Computed values

At the r2SCAN+rVV10 level, a freestanding Hf0.5Zr0.5O2 membrane with (100) faces and 8 cation layers, derived from the polar oIII polymorph (Pca2_1) (bare slab with optimized in-plane lattice, c as the polar axis, Hf planes alternating with Zr planes, areas and positive/negative faces defined as cut) (remark: not checked against measurements; the film left that phase as it relaxed, and what it became depends on the search) shows an avg. O bond length (O CN = 2, negative polar face) of 1.98 angstrom, a mean Bader charge on O atoms coordinated to 2 cations on the negatively poled surface of -1.24 e, an avg. O bond length (O CN = 4, negative polar face) of 2.22 angstrom and a mean Bader charge on O atoms coordinated to 4 cations on the negatively poled surface of -1.36 e. According to r2SCAN+rVV10, a freestanding HfO2 membrane with (101) faces and 4 cation layers, derived from the polar oIII polymorph (Pca2_1) (polar axis along c, 1×2 supercell, 1 O²⁻ transferred from the negative to the positive surface per 73 Å²) (remark: not checked against measurements; it may have no barrier to the lower form; only metastable) has an average metal–oxygen bond distance for O bonded to 2 cations at the positively poled surface of 2.01 angstrom, a mean Bader partial charge on oxygen atoms bridging 2 cations at the face toward which the polarization points of -1.25 e, an average metal–oxygen bond distance for O bonded to 3 cations at the positively poled surface of 2.16 angstrom and a mean Bader partial charge on oxygen atoms bridging 3 cations at the face toward which the polarization points of -1.32 e.